crystal & symmetry & case & functional & remark & result \\
\hline
Pb$_{2}$ZrTiO$_{6}$ & R3m, No. 160 & titanium-site tin (SnTi) & DD-RSH-CAM & - & zero phonon line (electron capture at charge +1) 4.23 eV; relaxation energy (electron capture at charge +1) 0.91 eV; mean phonon energy (electron capture at charge +1) 46 meV; classical barrier to nonradiative capture (electron capture at charge +1) 3.02 eV; emission peak if radiative (electron capture at charge +1) 3.32 eV; emission width at 300 K (electron capture at charge +1) 0.57 eV \\
Si2CN4 & Aea2 & Bi on C's site & DD-RSH-CAM & this method missed its lab check on levels & zero phonon line (electron capture at charge 0) 4.08 eV; relaxation energy (electron capture at charge 0) 0.75 eV; mean phonon energy (electron capture at charge 0) 95 meV; lower bound on the Huang Rhys factor (electron capture at charge 0) 7.9; classical barrier to nonradiative capture (electron capture at charge 0) 3.68 eV; emission peak if radiative (electron capture at charge 0) 3.33 eV \\
GaAl$_{3}$P$_{4}$ & P-43m, No. 215 & cobalt in an interstitial position (Co$_{i}$), ordered alloy & DD-RSH-CAM & a lower state may be missing; this method missed its lab check on levels & zero phonon line (electron capture at charge +2) 1.67 eV; relaxation energy (electron capture at charge +2) 0.49 eV; emission peak if radiative (electron capture at charge +2) 1.19 eV; emission width at 300 K (electron capture at charge +2) 0.38 eV \\
rhombohedral LaAlO$_{3}$ & R-3c, No. 167 & aluminum-site silver (AgAl) & HSE & - & zero phonon line (hole capture at charge -2) 3.04 eV; relaxation energy (hole capture at charge -2) 1.71 eV; mean phonon energy (hole capture at charge -2) 44 meV; lower bound on the Huang Rhys factor (hole capture at charge -2) 38.9; classical barrier to nonradiative capture (hole capture at charge -2) 0.26 eV; emission peak if radiative (hole capture at charge -2) 1.33 eV \\
Ta3N5 & Cmcm & Be on Ta's site, on the 8f site with 6 N neighbours at a mean 2.09 Å & r²SCAN with HSE06 band edges & a charge may not be stable & zero phonon line (hole capture at charge 0) 1.47 eV; relaxation energy (hole capture at charge 0) 0.69 eV; mean phonon energy (hole capture at charge 0) 87 meV; lower bound on the Huang Rhys factor (hole capture at charge 0) 7.9; classical barrier to nonradiative capture (hole capture at charge 0) 0.22 eV; emission width at 300 K (hole capture at charge 0) 0.60 eV \\
InAl$_{3}$P$_{4}$ & P-43m, No. 215 & indium-site vanadium, ordered alloy & DD-RSH-CAM & this method missed its lab check on levels & zero phonon line (hole capture at charge -1) 1.85 eV; relaxation energy (hole capture at charge -1) 0.24 eV; mean phonon energy (hole capture at charge -1) 41 meV; lower bound on the Huang Rhys factor (hole capture at charge -1) 5.8; classical barrier to nonradiative capture (hole capture at charge -1) 2.72 eV; emission peak if radiative (hole capture at charge -1) 1.61 eV \\
Ga$_{3}$AlP$_{4}$ & P-43m, No. 215 & gallium-site strontium (SrGa), ordered alloy & r²SCAN with HSE06 band edges & this method missed its lab check on levels & zero phonon line (electron capture at charge 0) 1.61 eV; relaxation energy (electron capture at charge 0) 0.26 eV; mean phonon energy (electron capture at charge 0) 20 meV; classical barrier to nonradiative capture (electron capture at charge 0) 1.73 eV; emission width at 300 K (electron capture at charge 0) 0.28 eV \\
MgZnSe$_{2}$ & P-4m2, No. 115 & titanium in an interstitial position (Ti$_{i}$), ordered alloy & DD-RSH-CAM & a lower state may be missing; this method missed its lab check on levels & zero phonon line (hole capture at charge +1) 2.56 eV; relaxation energy (hole capture at charge +1) 0.33 eV; mean phonon energy (hole capture at charge +1) 31 meV; lower bound on the Huang Rhys factor (hole capture at charge +1) 10.8; classical barrier to nonradiative capture (hole capture at charge +1) 3.79 eV; emission peak if radiative (hole capture at charge +1) 2.23 eV \\
YAG (Y$_{3}$Al$_{5}$O$_{12}$) & - & yttrium-site palladium (PdY) & DD-RSH-CAM & - & zero phonon line (electron capture at charge 0) 5.09 eV; relaxation energy (electron capture at charge 0) 1.52 eV; mean phonon energy (electron capture at charge 0) 73 meV; lower bound on the Huang Rhys factor (electron capture at charge 0) 20.7; classical barrier to nonradiative capture (electron capture at charge 0) 2.11 eV; emission peak if radiative (electron capture at charge 0) 3.58 eV \\
BiSbTe$_{3}$ & P2/m, No. 10 & boron in an interstitial position (B$_{i}$), ordered alloy & r²SCAN+rVV10 with HSE06 band edges & an unsure finite-size correction; a lower state may be missing; this method missed its lab check on levels & zero phonon line (electron capture at charge +3) 0.32 eV; relaxation energy (electron capture at charge +3) 0.24 eV; mean phonon energy (electron capture at charge +3) 12 meV; lower bound on the Huang Rhys factor (electron capture at charge +3) 20.4; classical barrier to nonradiative capture (electron capture at charge +3) 0.01 eV \\
wurtzite BeO & P63mc & interstitial Cr & DD-RSH-CAM & a lower state may be missing; this method missed its lab check on levels & zero phonon line (electron capture at charge +3) 6.52 eV; relaxation energy (electron capture at charge +3) 1.67 eV; mean phonon energy (electron capture at charge +3) 104 meV; classical barrier to nonradiative capture (electron capture at charge +3) 3.54 eV; emission peak if radiative (electron capture at charge +3) 4.86 eV; emission width at 300 K (electron capture at charge +3) 1.00 eV \\
cristobalite-like GeSe$_{2}$ & I-42d, No. 122 & gold in an interstitial position (Au$_{i}$) & DD-RSH-CAM & a lower state may be missing; this method missed its lab check on levels & zero phonon line (hole capture at charge 0) 2.34 eV; relaxation energy (hole capture at charge 0) 0.84 eV; mean phonon energy (hole capture at charge 0) 18 meV; lower bound on the Huang Rhys factor (hole capture at charge 0) 46.8; classical barrier to nonradiative capture (hole capture at charge 0) 0.66 eV; emission peak if radiative (hole capture at charge 0) 1.49 eV \\
Mg$_{3}$CdTe$_{4}$ & P-43m, No. 215 & cadmium-site hafnium (HfCd), ordered alloy & DD-RSH-CAM & - & zero phonon line (electron capture at charge +2) 1.74 eV; relaxation energy (electron capture at charge +2) 0.25 eV; mean phonon energy (electron capture at charge +2) 27 meV; lower bound on the Huang Rhys factor (electron capture at charge +2) 9.4; classical barrier to nonradiative capture (electron capture at charge +2) 2.23 eV; emission peak if radiative (electron capture at charge +2) 1.49 eV \\
α-Ga$_{2}$O$_{3}$ & R-3c, No. 167 & gallium-site iridium (IrGa) & r²SCAN with HSE06 band edges & - & zero phonon line (hole capture at charge 0) 2.52 eV; relaxation energy (hole capture at charge 0) 0.81 eV; mean phonon energy (hole capture at charge 0) 73 meV; lower bound on the Huang Rhys factor (hole capture at charge 0) 11.0; classical barrier to nonradiative capture (hole capture at charge 0) 0.92 eV; emission width at 300 K (hole capture at charge 0) 0.61 eV \\
molybdite (MoO$_{3}$) & - & tungsten in an interstitial position (W$_{i}$) & DD-RSH-CAM & a lower state may be missing; a charge may not be stable; this method missed its lab check on levels & zero phonon line (electron capture at charge +5) 2.43 eV; relaxation energy (electron capture at charge +5) 0.97 eV; emission peak if radiative (electron capture at charge +5) 1.46 eV; emission width at 300 K (electron capture at charge +5) 0.59 eV \\
ordered inverse spinel Zn$_{2}$SnO$_{4}$ & P4$_{1}$22, No. 91 & oxygen-site boron (BO), 8d lattice site, coordination shell of 2 zinc and 2 tin atoms, mean neighbour distance 2.11 Å & r²SCAN with HSE06 band edges & an unsure finite-size correction & zero phonon line (hole capture at charge +4) 1.68 eV; relaxation energy (hole capture at charge +4) 1.25 eV; mean phonon energy (hole capture at charge +4) 44 meV; lower bound on the Huang Rhys factor (hole capture at charge +4) 28.3; classical barrier to nonradiative capture (hole capture at charge +4) 0.04 eV \\
MgZnO$_{2}$ & Pmc2$_{1}$, No. 26 & magnesium-site molybdenum (MoMg), ordered alloy & HSE & a less sure level & zero phonon line (electron capture at charge +3) 2.63 eV; relaxation energy (electron capture at charge +3) 1.19 eV; mean phonon energy (electron capture at charge +3) 86 meV; lower bound on the Huang Rhys factor (electron capture at charge +3) 13.8; classical barrier to nonradiative capture (electron capture at charge +3) 0.44 eV; emission peak if radiative (electron capture at charge +3) 1.45 eV \\
MgZn$_{7}$Se$_{8}$ & F-43m, No. 216 & zinc-site antimony (SbZn), chemically ordered alloy, 4b site, 4 Se neighbors, mean bond length 2.47 Å & DD-RSH-CAM & - & zero phonon line (hole capture at charge 0) 2.30 eV; relaxation energy (hole capture at charge 0) 0.61 eV; mean phonon energy (hole capture at charge 0) 15 meV; lower bound on the Huang Rhys factor (hole capture at charge 0) 39.9; classical barrier to nonradiative capture (hole capture at charge 0) 1.17 eV; emission peak if radiative (hole capture at charge 0) 1.69 eV \\
α-Al$_{2}$O$_{3}$ & R-3c, No. 167 & tantalum in an interstitial position (Ta$_{i}$) & DD-RSH-CAM & a lower state may be missing; the guest may have taken a host atom's site; an unsure finite-size correction; this method missed its lab check on levels & zero phonon line (electron capture at charge +5) 5.74 eV; relaxation energy (electron capture at charge +5) 1.41 eV; mean phonon energy (electron capture at charge +5) 99 meV; lower bound on the Huang Rhys factor (electron capture at charge +5) 14.3; classical barrier to nonradiative capture (electron capture at charge +5) 3.33 eV; emission peak if radiative (electron capture at charge +5) 4.33 eV \\
rhombohedral BaTiO$_{3}$ & R3m, No. 160 & titanium-site lead (PbTi) & r²SCAN with HSE06 band edges & - & zero phonon line (hole capture at charge -2) 2.73 eV; relaxation energy (hole capture at charge -2) 0.73 eV; mean phonon energy (hole capture at charge -2) 85 meV; lower bound on the Huang Rhys factor (hole capture at charge -2) 8.6; classical barrier to nonradiative capture (hole capture at charge -2) 1.36 eV; emission width at 300 K (hole capture at charge -2) 0.61 eV \\
CaF2 & Fm-3m & Se on F's site & r²SCAN with HSE06 band edges & this method missed its lab check on levels & zero phonon line (hole capture at charge -1) 5.11 eV; relaxation energy (hole capture at charge -1) 1.29 eV; mean phonon energy (hole capture at charge -1) 46 meV; lower bound on the Huang Rhys factor (hole capture at charge -1) 28.0; classical barrier to nonradiative capture (hole capture at charge -1) 2.83 eV; emission width at 300 K (hole capture at charge -1) 0.68 eV \\
α-Si$_{3}$N$_{4}$ & P31c, No. 159 & silicon-site cerium (CeSi), Wyckoff position 6c, coordinated by 4 N at an average distance of 1.74 Å & HSE & not checked against measurements & zero phonon line (electron capture at charge 0) 3.22 eV; relaxation energy (electron capture at charge 0) 1.13 eV; emission peak if radiative (electron capture at charge 0) 2.10 eV; emission width at 300 K (electron capture at charge 0) 0.73 eV \\
cubic Dy$_2$O$_3$ & Ia$\bar{3}$ & iron substitutional on dysprosium, on the 8a site with 6 O neighbours at a mean 2.28 Å & r²SCAN with HSE06 band edges & this method missed its lab check on levels & zero phonon line (hole capture at charge -1) 3.61 eV; relaxation energy (hole capture at charge -1) 1.14 eV; mean phonon energy (hole capture at charge -1) 50 meV; lower bound on the Huang Rhys factor (hole capture at charge -1) 22.7; classical barrier to nonradiative capture (hole capture at charge -1) 1.33 eV; emission width at 300 K (hole capture at charge -1) 0.65 eV \\
Al4Sb3As & P-43m & W on Al's site, an ordered alloy & DD-RSH-CAM & - & zero phonon line (electron capture at charge +1) 0.84 eV; relaxation energy (electron capture at charge +1) 0.21 eV; mean phonon energy (electron capture at charge +1) 23 meV; lower bound on the Huang Rhys factor (electron capture at charge +1) 9.2; classical barrier to nonradiative capture (electron capture at charge +1) 0.48 eV; emission peak if radiative (electron capture at charge +1) 0.63 eV \\
Ge$_{4}$SeS$_{3}$ & P-1, No. 2 & germanium-site iridium (IrGe), ordered alloy, Wyckoff position 2i with 2 S and 1 Se neighbors at an average distance of 2.48 Å & r²SCAN+rVV10 with HSE06 band edges & a charge may not be stable & zero phonon line (electron capture at charge 0) 0.87 eV; relaxation energy (electron capture at charge 0) 0.28 eV; mean phonon energy (electron capture at charge 0) 22 meV; lower bound on the Huang Rhys factor (electron capture at charge 0) 12.5; classical barrier to nonradiative capture (electron capture at charge 0) 0.32 eV; emission width at 300 K (electron capture at charge 0) 0.29 eV \\
InAlP$_{2}$ & P-4m2, No. 115 & indium-site ruthenium (RuIn) & DD-RSH-CAM & - & zero phonon line (hole capture at charge -1) 1.42 eV; relaxation energy (hole capture at charge -1) 0.20 eV; mean phonon energy (hole capture at charge -1) 37 meV; lower bound on the Huang Rhys factor (hole capture at charge -1) 5.4; classical barrier to nonradiative capture (hole capture at charge -1) 1.88 eV; emission peak if radiative (hole capture at charge -1) 1.22 eV \\
Al$_{2}$SbAs & P-4m2, No. 115 & aluminum-site rhodium (RhAl), ordered alloy & r²SCAN+rVV10 with HSE06 band edges & - & zero phonon line (electron capture at charge +1) 0.99 eV; relaxation energy (electron capture at charge +1) 0.14 eV; mean phonon energy (electron capture at charge +1) 27 meV; lower bound on the Huang Rhys factor (electron capture at charge +1) 5.2; classical barrier to nonradiative capture (electron capture at charge +1) 1.25 eV; emission width at 300 K (electron capture at charge +1) 0.21 eV \\
ZnInGaO$_{4}$ & R3m, No. 160 & cobalt in an interstitial position (Co$_{i}$) & HSE & a lower state may be missing; this method missed its lab check on levels & zero phonon line (hole capture at charge +1) 2.88 eV; relaxation energy (hole capture at charge +1) 1.04 eV; mean phonon energy (hole capture at charge +1) 58 meV; lower bound on the Huang Rhys factor (hole capture at charge +1) 17.9; classical barrier to nonradiative capture (hole capture at charge +1) 0.81 eV; emission peak if radiative (hole capture at charge +1) 1.84 eV \\
sphalerite (ZnS) & - & chromium in an interstitial position (Cr$_{i}$) & DD-RSH-CAM & a lower state may be missing; this method missed its lab check on levels & zero phonon line (electron capture at charge +2) 2.34 eV; relaxation energy (electron capture at charge +2) 0.75 eV; emission peak if radiative (electron capture at charge +2) 1.59 eV; emission width at 300 K (electron capture at charge +2) 0.48 eV \\
rutile MgF2 & P42/mnm & Rh on Mg's site & r²SCAN with HSE06 band edges & - & zero phonon line (electron capture at charge +1) 4.78 eV; relaxation energy (electron capture at charge +1) 1.98 eV; mean phonon energy (electron capture at charge +1) 68 meV; lower bound on the Huang Rhys factor (electron capture at charge +1) 29.1; classical barrier to nonradiative capture (electron capture at charge +1) 0.99 eV; emission width at 300 K (electron capture at charge +1) 0.93 eV \\
ferroelectric LiTaO$_{3}$ & R3c, No. 161 & lithium-site iron (FeLi) & HSE & this method missed its lab check on levels & zero phonon line (hole capture at charge +1) 3.11 eV; relaxation energy (hole capture at charge +1) 1.08 eV; mean phonon energy (hole capture at charge +1) 70 meV; lower bound on the Huang Rhys factor (hole capture at charge +1) 15.3; classical barrier to nonradiative capture (hole capture at charge +1) 0.96 eV; emission peak if radiative (hole capture at charge +1) 2.04 eV \\
Ga$_{7}$AlAs$_{8}$ & F-43m, No. 216 & gallium-site potassium (KGa), ordered alloy, 24g site, CN = 4 (As), mean bond 2.46 Å & r²SCAN with HSE06 band edges & - & zero phonon line (hole capture at charge -2) 0.87 eV \\